r2SCAN with HSE06 band edges gives Zr3Ba on amorphous SiO2 (remark: a learned potential made the glass; doubtful) a p-SBH of 6.43 eV.

r2SCAN+rVV10 gives cubic CdSe(110) with a cubic LaPt2(110) overlayer (remark: this method failed a lab check: work of separation) a work of separation per unit area of 1.58 J/m2.

r2SCAN+rVV10 gives rhombohedral NaScO2(10-11) with a tetragonal Cu2ZnSiTe4(110) overlayer a work of separation per unit area of 0.544 J/m2, a shortest interatomic distance across the interface of 1.91 Å and an interface dipole potential step ΔV of 2.01 eV.

r2SCAN+rVV10 with HSE06 band edges gives tetragonal MoO2(100) deposited on rhombohedral RbNdSe2(10-14) (remark: this method failed a lab check: a barrier's change between two metals on one substrate; 4f levels left out) an n-SBH of 2.37 eV and a p-SBH of 0.140 eV.

r2SCAN+rVV10 gives monolayer α-In2Se3 (octahedral In down) on Ru(0001) (remark: the sheet didn't stay whole) an unrelaxed work of adhesion of 2.07 J/m2, an interfacial spacing of 2.22 Å, a contact work function of 5.17 eV and a vacuum-level shift ΔE_vac upon sheet adsorption of -1.09 eV.

r2SCAN+rVV10 gives cubic Si(110) with a cubic LiBr(110) overlayer, fit 4 a work of separation per unit area of 0.566 J/m2, a shortest interatomic distance across the interface of 2.47 Å and an interface dipole potential step ΔV of -1.44 eV.

r2SCAN+rVV10 with HSE06 band edges gives an orthorhombic Sr2Ta2O7(010)/cubic Si(110) heterostructure, fit 2 an Ev(Sr2Ta2O7) - Ev(Si) of -3.68 eV and an Ec(Sr2Ta2O7) - Ec(Si) of -0.437 eV.

r2SCAN+rVV10 with HSE06 band edges predicts that a Pb(111) contact to 1L-PbI2 (remark: this method failed a lab check: a barrier's change between two contacts, against spectra) has a p-SBH of 2.87 eV.

r2SCAN+rVV10 predicts that fcc Al(111) with a tetragonal Ti3Ge(101) overlayer has a work of separation per unit area of 3.06 J/m2, a shortest interatomic distance across the interface of 2.54 Å and a CPD of -0.0808 eV.

r2SCAN+rVV10 gives tetragonal Ti5Te4(100) with a trigonal Co2AlSi2(0001) overlayer a work of separation per unit area of 0.655 J/m2, a shortest interatomic distance across the interface of 2.50 Å and a CPD of 1.26 eV.

r2SCAN+rVV10 gives fcc Cu(100) with a cubic TiRu(110) overlayer, fit 4 a work of separation per unit area of 4.18 J/m2, a shortest interatomic distance across the interface of 2.52 Å and a CPD of 0.156 eV.

dielectric-dependent PBE0 predicts that the a-Ga2O3–GaN interface (remark: a learned potential made the glass) has a calculated band gap of the dielectric of 4.69 eV.

r2SCAN+rVV10 gives BL WCu2Te4 (remark: this method failed a lab check: work of separation) a separation energy per unit area of 0.358 J/m2.

r2SCAN+rVV10 predicts that monoclinic Ta2O5(100) with a fcc Pt(111) overlayer (remark: this method failed a lab check: work of separation) has a work of separation per unit area of 1.23 J/m2.

r2SCAN+rVV10 with HSE06 band edges gives a tetragonal InGaAs2(100) [zincblende (110)]/rhombohedral RbHoSe2(10-14) heterostructure (remark: 4f levels left out) an Ev(InGaAs2) - Ev(RbHoSe2) of 0.768 eV and an Ec(InGaAs2) - Ec(RbHoSe2) of -1.24 eV.

HSE06 with r2SCAN's spin-orbit shift gives LaOCl/BiOBr bilayer a calculated Eg(BiOBr) of 3.08 eV and a calculated Eg(LaOCl) of 5.90 eV.

r2SCAN+rVV10 with HSE06 band edges gives an orthorhombic K2Se3(100)/cubic CdSe(110) heterostructure an Ev(K2Se3) - Ev(CdSe) of -0.109 eV and an Ec(K2Se3) - Ec(CdSe) of -0.0156 eV.

HSE06 with r2SCAN's spin-orbit shift predicts that PtSe2 on MoSe2 has a calculated Eg(MoSe2) of 1.79 eV and a calculated Eg(PtSe2) of 1.74 eV.

r2SCAN+rVV10 with HSE06 band edges gives a trigonal MgCl2(0001)/TiO2(100) (P4_2/mnm) heterostructure an Ev(MgCl2) - Ev(TiO2) of -0.666 eV and an Ec(MgCl2) - Ec(TiO2) of 2.96 eV.

r2SCAN+rVV10 predicts that tetragonal Ga2AsP(100) [zincblende (110)] with an orthorhombic La2TiO5(100) overlayer, fit 2 has a work of separation per unit area of 1.67 J/m2, a shortest interatomic distance across the interface of 1.88 Å and an interface dipole potential step ΔV of -2.01 eV.

r2SCAN+rVV10 gives Pnma BaCeO3(010) on Fm-3m SnTe(100) a work of separation per unit area of 0.795 J/m2, a shortest interatomic distance across the interface of 2.13 Å and an interface dipole potential step ΔV of -1.99 eV.

r2SCAN+rVV10 predicts that Pnma SrRuO3(010) on Imma SiB3(110) has a shortest interatomic distance across the interface of 1.38 Å and an interface dipole potential step ΔV of 0.340 eV.

r2SCAN+rVV10 predicts that orthorhombic V2B3(010) with a tetragonal FePt(001) overlayer has a work of separation per unit area of 4.65 J/m2, a shortest interatomic distance across the interface of 2.30 Å and a CPD of 0.474 eV.

r2SCAN predicts that a-Al2O3 covered by Hf3Tl (remark: a learned potential made the glass; this method failed a lab check: effective work function on HfO₂) has an effective work function of 3.88 eV.